Formula & System & Functional & Remark & Reverse Ea relative to isolated adsorbed products [eV] \\
\hline
the reaction Si3H8* → SiH3SiHSiH3* + H* on Si-terminated tetragonal WSi2(112) precovered with 4.8 CH3 per nm² & 1.24 nm² cell & optB88-vdW//rev-vdW-DF2 & the same calculation in rev-vdW-DF2 missed its lab check on clean surfaces' barriers; the layer rearranges into a higher form than its reference, and a lower one may exist; the barrier may be too high, as the path starts above the reactants' lowest state; the surface itself rearranges & 1.22 \\